Simulation summary

AgNO2 [Imm2], sheet, 2 layers | LAK | conduction band minimum below the vacuum level: 5.3 eV